Simulation summary

The reaction Si-C + H2 → Si-H + H-C of one molecule with one Si-C bond in hydrogenated amorphous silicon carbide (SiC:H) with 42% H (modelled as Si40C44H60) (at one 1.89 Å bond picked as typical, with the attacked Si bonded to 4 C, and the leaving C to 2 H and 2 Si at angles of 105°, 107° and 115° to the bond) was studied in rev-vdW-DF2 on r2SCAN+rVV10 geometries (remark: barely checked against measurements; the glass is a bond-switching model; probably about 0.2 eV too low, to judge by coupled cluster on molecules; the highest of 2 saddles), where its saddle-point energy (isolated molecule + pristine glass taken as zero) equals 2.83 eV and its barrier to reaction from the molecule's energetically most favourable state beside the bond equals 2.86 eV.

The reaction Mo(NMe2)4 → Mo(NMe2)3* + NMe2* (Mo(NMe2)4 = tetrakis(dimethylamido)molybdenum) at a full inhibitor layer of aniline (bound by aniline → C6H6N* + ½ H2; 2.6 per nm²), less one molecule per cell, on clean (110) facet of Mo (1.54 nm² supercell) was studied in rev-vdW-DF2//r2SCAN+rVV10 (remark: not checked against measurements; an unconfirmed saddle), where its ETS relative to the separated reactants equals 0.43 eV and its ΔETS = ETS(with inhibitor) − ETS(without inhibitor), best site on each surface equals 4.27 eV.

Within HSE06-D3(BJ)//r2SCAN+rVV10, the reaction [C5HF6O2]* + Hf(NMe2)4 → NMe2* + [C5HF6O2]Hf(NMe2)3 (Hf(NMe2)4 = tetrakis(dimethylamido)hafnium) at a full inhibitor layer of hexafluoroacetylacetone (enol) (bound by Hhfac + NH2* → C5HO2F6* + NH3; 1.7 per nm²) on amorphous Si3N4 with 4.3 NH2 and 4.3 NH per nm² (1.16 nm² cell) (remark: not checked against measurements; its edge-sharing tetrahedra may be unusually reactive; one patch of a glass that a learned potential made; the slab has a lower form) is found to have an ETS relative to the separated reactants of 1.79 eV, an energy barrier with respect to the adsorbed state of 2.38 eV, a reaction energy to the adsorbed products, relative to the separated reactants of -1.88 eV and an energy of the separated products relative to the separated reactants of -0.91 eV.

The reaction HfCl4 → HfCl3* + Cl* at a full inhibitor layer of trimethoxy(propyl)silane (bound by Si(nPr)(OMe)3 + H* → SiC5H13O2* + CH4O; 2.5 per nm²), less one molecule per cell, on OH-terminated amorphous HfO2 (6.7 OH nm⁻²) (1.19 nm² supercell) was studied in HSE06-D3(BJ)//r2SCAN+rVV10 (remark: not checked against measurements; from a constrained structure, not a true saddle; one patch of a glass that a learned potential made), where its ETS relative to the separated reactants equals -1.11 eV, its energy barrier with respect to the adsorbed state equals 0.86 eV and its ΔETS = ETS(with inhibitor) − ETS(without inhibitor), best site on each surface equals 1.26 eV.

Within r2SCAN+rVV10, the reaction O-[C3H9Si]* + SiH(NMe2)3 → O-SiH(NMe2)2* + [C3H9Si]NMe2 (SiH(NMe2)3 = tris(dimethylamino)silane) at a full inhibitor layer of (dimethylamino)trimethylsilane (bound by SiMe3(NMe2) + H* → SiC3H9* + C2H7N; 2.8 per nm²), less one molecule per cell, on amorphous SiO2 with 4.1 OH per nm² (1.45 nm² cell) (remark: not checked against measurements; one patch of a glass that a learned potential made; the slab has a lower form) is found to have an ETS relative to the separated reactants of 1.63 eV, an energy barrier with respect to the adsorbed state of 2.33 eV, a reaction energy to the adsorbed products, relative to the separated reactants of -0.31 eV and an energy of the separated products relative to the separated reactants of -0.01 eV.

The reaction Ru(dmbd)(CO)3 → Ru(CO)3* + dmbd* (Ru(dmbd)(CO)3 = tricarbonyl(2,3-dimethylbutadiene)ruthenium) at a full inhibitor layer of butylphosphonic acid (bound by BuPO3H2 → PC4H10O3* + ½ H2; 5.6 per nm²), less one molecule per cell, on clean (100)-oriented TiN surface (1.78 nm² supercell) was studied in optB88-vdW//r2SCAN+rVV10 (remark: not checked against measurements; a surface atom is drawn up, over an unknown barrier; its electronic state is in doubt; the top may be a constrained point on the way into the layer), where its ETS relative to the separated reactants equals 7.37 eV and its ΔETS = ETS(with inhibitor) − ETS(without inhibitor), best site on each surface equals 8.29 eV.

Within r2SCAN+rVV10, the reaction Hf(NEtMe)4 → Hf(NEtMe)3* + NEtMe* (Hf(NEtMe)4 = tetrakis(ethylmethylamido)hafnium) at a full inhibitor layer of acetylacetone (enol) (bound by Hacac → C5H7O2* + ½ H2; 2.7 per nm²) on clean (110) facet of W (1.48 nm² supercell) (remark: not checked against measurements; from a constrained structure, not a true saddle) is found to have an ETS relative to the separated reactants of 5.57 eV, an energy barrier with respect to the adsorbed state of 6.47 eV and a ΔETS = ETS(with inhibitor) − ETS(without inhibitor), best site on each surface of 8.84 eV.

The reaction O-[C5H13O2Si]* + Ru(EtCp)2 → O-Ru(EtCp)* + [C5H13O2Si]EtCp* (Ru(EtCp)2 = bis(ethylcyclopentadienyl)ruthenium) at a full inhibitor layer of trimethoxy(propyl)silane (bound by Si(nPr)(OMe)3 + H* → SiC5H13O2* + CH4O; 2.3 per nm²), less one molecule per cell, on hydroxylated m-ZrO2(-111) surface (4.5 bridging OH/nm²) (1.33 nm² supercell) was studied in rev-vdW-DF2//r2SCAN+rVV10 (remark: not checked against measurements), where its ETS relative to the separated reactants equals 2.80 eV, its energy barrier with respect to the adsorbed state equals 3.82 eV and its reaction energy to the adsorbed products, relative to the separated reactants equals 2.68 eV.

The reaction Hf(MeCp)2Me(OMe) → C14H19HfO* + H* (by C-H scission; Hf(MeCp)2Me(OMe) = methoxo(methyl)bis(methylcyclopentadienyl)hafnium) at a full inhibitor layer of ethanol (bound by EtOH → C2H5O* + ½ H2; 5.7 per nm²) on bare Ru(0001) (1.57 nm² cell) was studied in rev-vdW-DF2//r2SCAN+rVV10 (remark: not checked against measurements; an unconfirmed saddle), where its ETS relative to the separated reactants equals 1.30 eV, its energy barrier with respect to the adsorbed state equals 1.83 eV and its ΔETS = ETS(with inhibitor) − ETS(without inhibitor), best site on each surface equals 3.03 eV.

The reaction BH3(g) → BH2* + H* (dissociative adsorption; BH2 goes to the Sn atom and H to the Ge atom) at the two atoms of one dimer (bare Ge and bare Sn) on clean (001) surface of germanium with 2×1 periodicity (2.56 nm² surface cell) was studied in r2SCAN+rVV10 (remark: this method missed its lab check on barriers), where its ETS relative to separated reactants equals -0.98 eV and its reverse barrier height Eb,rev equals 0.24 eV.

The reaction Mo(CO)6 → Mo(CO)5* + CO at a full inhibitor layer of CF3COOH (bound by CF3COOH + OH* → C2O2F3* + H2O; 3.6 per nm²), less one molecule per cell, on OH-terminated amorphous Al2O3 (7.2 OH nm⁻²) (1.11 nm² supercell) was studied in HSE06-D3(BJ)//r2SCAN+rVV10 (remark: not checked against measurements; one patch of a glass that a learned potential made; the slab has a lower form), where its ETS relative to the separated reactants equals 0.71 eV, its energy barrier with respect to the adsorbed state equals 1.66 eV, its reaction energy to the adsorbed products, relative to the separated reactants equals 0.41 eV and its energy of the separated products relative to the separated reactants equals 0.55 eV.

Within PBE0-D3(BJ) on r2SCAN+rVV10 geometries, the reaction Si-O + H2O → Si-OH + H-O of one molecule with one Si-O bond in a-Na2Si2O5 (minimum from a search over such bonds) (remark: barely checked against measurements; a learned potential made the glass; probably about 0.2 eV too low, to judge by coupled cluster on molecules; the search is unsure in glasses with a metal; the attacked bond doesn't fully break) is found to have a saddle-point energy (isolated molecule + pristine glass taken as zero) of 0.08 eV.

Within rev-vdW-DF2//r2SCAN+rVV10, the reaction O-[C6H11]* + MoCl5 → O-MoCl4* + [C6H11]Cl at a full inhibitor layer of 3-hexyne (bound by hexyne + H* → C6H11*; 2.7 per nm²), less one molecule per cell, on OH-terminated amorphous TiO2 (4.1 OH nm⁻²) (1.46 nm² supercell) (remark: not checked against measurements; an unconfirmed saddle; one patch of a glass that a learned potential made) is found to have an ETS relative to the separated reactants of 0.18 eV and an energy barrier with respect to the adsorbed state of 1.34 eV.

Within optB88-vdW//r2SCAN+rVV10, the reaction O-H* + SiMe3(NMe2) → O-SiMe3* + HNMe2 (SiMe3(NMe2) = (dimethylamino)trimethylsilane) on hydroxylated wurtzite ZnO(0001), with 5.6 bridging OH per nm² (1.08 nm² cell) (remark: r2SCAN+rVV10 missed its lab check on barriers; a lower path may exist; the polar slab has an unscreened field) is found to have an ETS relative to the separated reactants of 0.02 eV.

Within r2SCAN+rVV10, the reaction Ru(tmm)(CO)3 → Ru(CO)3* + tmm* (Ru(tmm)(CO)3 = tricarbonyl(trimethylenemethane)ruthenium) at a full inhibitor layer of butylphosphonic acid (bound by BuPO3H2 → PC4H10O3* + ½ H2; 5.4 per nm²) on bare Cu(111) (1.48 nm² cell) (remark: not checked against measurements; a surface atom is drawn up, over an unknown barrier; from a constrained structure, not a true saddle; its electronic state is in doubt) is found to have an ETS relative to the separated reactants of 3.10 eV, an energy barrier with respect to the adsorbed state of 3.48 eV and a ΔETS = ETS(with inhibitor) − ETS(without inhibitor), best site on each surface of 3.64 eV.

Within rev-vdW-DF2//r2SCAN+rVV10, the reaction GeCl2(g) → GeCl2* (addition to dangling bonds; the Ge atom bridges the two sites) at the two atoms of the upper terrace's last dimer (bare Si and bare Si) on clean Si(001)-2×1 with rebonded SB steps (4.73 nm² cell) (remark: r2SCAN+rVV10 missed its lab check on barriers; a lower path may exist; other bonds change too; the steps were kept buckled, though a level form with spins is lower in some methods) is found to have an ETS relative to separated reactants of -1.00 eV and a reverse barrier height Eb,rev of 0.36 eV.